Compound, System, Functional, Remark, Result
amorphous indium-gallium oxide (2:1 In:Ga), "Ga atom (with a share of the trapped electrons; neighbours O at 1.96, 2.00, 2.02 and 2.02 Å; nearest metal In at 2.77 Å; 1.91 Å from the defect) at an O vacancy holding one H (charge -1; as H on metal; the missing O was bonded to 1 In and 2 Ga; nearest metals In at 1.7 Å, Ga at 1.9 Å, Ga at 2.4 Å, In at 3.2 Å and Ga at 3.4 Å)", r2SCAN, "not checked against measurements; a learned potential made the glass; it may ionize in a larger cell; metals trap two of the electrons, and in HSE06 such forms are almost never as stable as charge +1; without the cell's charged background, about 0.2 eV higher per unit of positive charge; with the core hole its sign may differ", initial-state Ga 1s core-level shift (CLS) from the mean Ga binding energy in the defect-free film -0.12 eV; initial-state ΔBE(Ga 1s) vs. the same atom without the defect -0.17 eV
amorphous Al2O3 film on amorphous InGaZnO4, Ga atom (bonded to 4 O at 1.82 to 1.90 Å; 3.4 Å from the defect's centre; 1.2 Å into the amorphous InGaZnO4 from the interface) at an O vacancy with added H (charge +3; 0.4 Å into the amorphous InGaZnO4 from the interface) in a stack, r2SCAN ΔSCF on HSE06 geometries, atoms' shifts narrowly missed their lab check; one small model of the interface; includes a wider rearrangement of the stack; an unsure alignment; atoms move off their sites; the passivant doesn't stay bonded at the defect, defect-induced shift in the Ga 2p binding energy of the same atom 0.73 eV
amorphous indium-zinc oxide (5:1 In:Zn), "O atom (bonded to 3 In and 1 Zn; 2.96 Å from the defect) at two interstitial H from a split H2 (charge 0; as one H on metal and a hydroxyl; the metals nearest to either H are In at 1.8 Å, Zn at 2.3 Å, Zn at 2.4 Å, In at 2.8 Å and In at 2.8 Å)", HSE06 on r2SCAN geometries, such values missed their lab check; a learned potential made the glass, ¹⁷O quadrupolar coupling constant C_Q 2.59 MHz
amorphous gallium-zinc oxide (1:2 Ga:Zn), "Zn atom (neighbours O at 1.93, 1.95 and 2.02 Å; H at 1.66 Å; nearest metal Zn at 2.92 Å; 1.66 Å from the defect) at an O vacancy holding one H (charge -1; as H on metal; the missing O was bonded to 1 Ga and 2 Zn; nearest metals Zn at 1.4 Å, Ga at 1.6 Å, Zn at 2.3 Å, Zn at 3.2 Å and Zn at 3.3 Å)", r2SCAN, "such values missed their lab check; a learned potential made the glass; metals trap two of the electrons, and in HSE06 such forms are almost never as stable as charge +1", nuclear quadrupole coupling constant C_Q of ⁶⁷Zn -7.1 MHz; EFG asymmetry parameter η 0.82
electron-induced ion-pair dissociation of gaseous AsH2(NiPr2) into the AsH2⁻ anion and a rearranged NiPr2⁺ cation, -, PBE0-D3(BJ)//ωB97X-D3(BJ), not checked against measurements, thermodynamic energy threshold E_thr at 0 K 5.56 eV
cubic scandium oxide, "potassium interstitial (K_i), in the lowest form on its migration path", PBEsol, a rival form or path lies close; not checked against measurements, "relaxation volume at charge +1, Fermi level at the top of the valence band 16.2 Å3; relaxation volume for q = +1, EF at the CBM 17.2 Å3"
CHCCH(CH)O on the (100) surface of rhodium, -, rev-vdW-DF2, this method missed its lab check, "formation energy E_f with respect to gaseous CH4, H2O and H2 4.42 eV"
a shorted capacitor of wurtzite ZnO (0001) between N-ended MoN(0001) electrodes, "8 cation planes thick, NiAs-type MoN strained to fit the film, abrupt single-domain model", RPBE on r2SCAN+rVV10 geometries, "the same calculation in HSE06 missed its lab check; an electrode reconstructed; carriers spilled into the film in r2SCAN+rVV10, so barriers and fields reflect a pinned band edge, not the interface", Φn (P pointing away from the interface) 1.13 eV; electron barrier height for polarization directed toward the interface 0.64 eV; p-type Schottky barrier with polarisation pointing away from the interface -0.21 eV; hole injection barrier at the electrode to which the polarization points 0.28 eV